| Compound | System | Functional | Remark | O K-edge XANES peak height (absolute cross section, peak 1 of 4) [Mb] | Peak absorption cross section at the oxygen K edge (2nd peak out of 4) [Mb] | O K-edge NEXAFS cross section at the 3rd of 4 maxima [Mb] | Absolute height of the 4th of 4 oxygen K-edge XAS peaks [Mb] |
|---|---|---|---|---|---|---|---|
| amorphous InGaZnO4 (cooled at 270 K/ps) | O atom (neighbours Ga at 1.82 Å (which has 4 O), In at 2.14 Å (5 O), In at 2.20 Å (6 O)), defect-free, quenched sample 4, 1 eV broadening, energy scale calibrated to ZnO's measured peak | LAK with a full core hole on r²SCAN geometries | not checked against measurements; a learned potential made the glass | 0.83 | 0.69 | 0.82 | 0.40 |